Computed values

r²SCAN run on Mg3CdSeTe3 (space group #38) finished: formation enthalpy = -1.00 eV per atom
DFT-LDA run on MoP, (110)-oriented film, about 8 Å thick finished: calculated band gap = 0.00 eV
r²SCAN run on TaW3Mo4 (space group #71), (1 0 0) facet, 7.9 Å film finished: calculated band gap = 0.00 eV
r²SCAN run on Zr6Co6LiNi2 (space group #71) finished: calculated band gap = 0.00 eV